DFT results

ordered InP$_{0.2}$Sb$_{0.8}$ (space group R3m) by PET-OMAD-S (machine-learned potential) => cell volume per atom 32.7 Å³ per atom
Cd2 Cl7 Na3 (space group I4/mmm) by DFT-PBEsol => cell volume per atom 26.4 Å³ per atom